First-principles data

[DFT-PBEsol] YSc3C2S2 (P3m1), neutral S vacancy (next to 6 Sc), 32-atom cell: DOS near E_F (about ±0.4 eV) = 0.241 states/eV per atom
[AM05] YSc2AlC (P4/mmm) (remark: doubtful: the average over energy may be far from the value at the Fermi level itself, and can even change the other way): DOS near E_F (about ±0.4 eV) = 0.455 states/eV per atom
[rMS-RPBEl] BiGaSnTe (R3m, no. 160): DOS near E_F (about ±0.4 eV) = 0.113 states/eV per atom
[r2SCAN+rVV10] Pd₂CuSn (P4/mmm, no. 123): DOS near E_F (about ±0.4 eV) = 0.388 states/eV per atom
[optB88-vdW] MgAuIn (P-62m, no. 189), neutral Au-on-Mg antisite defect, 27 atoms/cell: DOS near E_F (about ±0.4 eV) = 0.305 states/eV per atom
[hybrid DFT (HSE06)] Sr₂Pt₄Ga₃Sb (P-4m2, no. 115), neutral Sb-on-Ga antisite defect (5-fold site), 30 atoms/cell: DOS near E_F (about ±0.4 eV) = 0.318 states/eV per atom
[DFT (r2SCAN)] Mo₂GaC MAX phase, Pd-for-Ga substitution, substituted fraction x = 1/8: DOS near E_F (about ±0.4 eV) = 0.561 states/eV per atom
[AM05+SOC] WCo2Ni (P4/mmm): DOS near E_F (about ±0.4 eV) = 0.852 states/eV per atom
[hybrid DFT (HSE06)] Sr₃Nb₄O₁₂ (Im-3, no. 204), W-for-Nb substitution, substituted fraction x = 1/8: DOS near E_F (about ±0.4 eV) = 0.171 states/eV per atom
[v2-sregTM] La₈SbP₃Te₄ (R-3m, no. 166), Se-for-P substitution, substituted fraction x = 1/6: DOS near E_F (about ±0.4 eV) = 0.447 states/eV per atom
[hybrid DFT (HSE06)] Ir₂Si (Pnma, no. 62): DOS near E_F (about ±0.4 eV) = 0.325 states/eV per atom
[r2SCAN-L] Ru₅Si₃ (Pbam, no. 55): DOS near E_F (about ±0.4 eV) = 0.787 states/eV per atom
[BEEF-vdW] Cr₂FeRhN (P4/mmm, no. 123), neutral Fe vacancy, 30 atoms/cell (remark: doubtful): DOS near E_F (about ±0.4 eV) = 1.240 states/eV per atom, spin polarization P close to the Fermi level = 7.45 %, total spin magnetic moment of the cell = 5.151 Bohr magnetons, maximum local spin moment = 1.307 Bohr magnetons
[vdW-DF2] PtAg3 (Pm-3m), Mo substituting for Pt, 25% Mo (remark: doubtful: a missing or small moment may come from starting with too little spin, or none): DOS near E_F (about ±0.4 eV) = 0.651 states/eV per atom, total spin magnetic moment of the cell = 0.000 Bohr magnetons, maximum local spin moment = 0.000 Bohr magnetons
[PBEsol+D3(BJ)-ATM] cubic Laves phase PuPt₂: DOS near E_F (about ±0.4 eV) = 2.223 states/eV per atom, spin polarization P close to the Fermi level = 79.71 %, maximum local spin moment = 4.968 Bohr magnetons
[DFT (r2SCAN)] Sc₄S (R-3m, no. 166), Se-for-S substitution, substituted fraction x = 1/7: DOS near E_F (about ±0.4 eV) = 1.263 states/eV per atom
[DFT (LDA)] Sc₃Cu₃SiGe₂ (P31m, no. 157), Au-for-Cu substitution, substituted fraction x = 1/9: DOS near E_F (about ±0.4 eV) = 0.261 states/eV per atom
[DFT-PBEsol] In₃AlP₄ (R-3m, no. 166), neutral H at an interstitial site, 32 atoms/cell: DOS near E_F (about ±0.4 eV) = 0.370 states/eV per atom
[hybrid DFT (HSE06)] Nb3Pd2Al3 (P-62m): DOS near E_F (about ±0.4 eV) = 0.442 states/eV per atom
[DFT (r2SCAN)] TaNbMoAl₉ (Cm, no. 8), neutral Al vacancy (next to 8 Al, 2 Nb and 2 Ta), 36 atoms/cell: DOS near E_F (about ±0.4 eV) = 0.221 states/eV per atom, total spin magnetic moment of the cell = 0.000 Bohr magnetons, maximum local spin moment = 0.000 Bohr magnetons
[DFT-PBEsol] PdAuBi₆ (R-3, no. 148), neutral Bi-on-Au antisite defect, 32 atoms/cell: DOS near E_F (about ±0.4 eV) = 0.514 states/eV per atom
[BEEF-vdW] WMo₃P₆As₂ (Cm, no. 8), Ge-for-P substitution (site 2 of 6), substituted fraction x = 1/18: DOS near E_F (about ±0.4 eV) = 0.231 states/eV per atom
[DFT (r2SCAN)] Ta5Ru6Cu (Immm): DOS near E_F (about ±0.4 eV) = 0.710 states/eV per atom
[r2SCAN+SOC] ZrTa₂MoC₃ (Cm, no. 8): DOS near E_F (about ±0.4 eV) = 0.267 states/eV per atom